ZnO, Sn substituting for Zn, charge +1, spin 1/2, about C3v symmetry, nucleus: Zn with 4 O at 1.94 to 2.04 Å, 3.32 Å from the atom with the most spin, mean of 6 alike / PBEsol on HSE06 geometries (remark: probably depends on the cell's size; the isotropic part lacks core polarization) / isotropic ⁶⁷Zn hyperfine coupling a 15.0 MHz / axial ⁶⁷Zn hyperfine coupling b (A∥ = a + 2b) 0.18 MHz